Simulation summary

## cadmium telluride (CdTe), Cl at the Te position (Cl$_{Te}$), charge state +1
r2SCAN meta-GGA results
avg. Bader charge (3 Cd sites, 2.9 Å from defect center): 0.67 e
QTAIM charge of a single Cd atom 3.0 Å away from the defect centre: 0.67 e
avg. Bader charge (11 Te sites, 4.6 Å from defect center): -0.59 e

## Ni$_2$Al$_3$ intermetallic [P$\bar{3}$m1], Cd at the Ni position (Cd$_{Ni}$)
r2SCAN meta-GGA results
net Bader charge of cadmium: -1.55 e
atomic magnetic moment of cadmium: 0 μB
relaxation volume: 13.0 Å^3
shortest cadmium-aluminum distance: 2.52 Å
shortest cadmium-nickel distance: 2.75 Å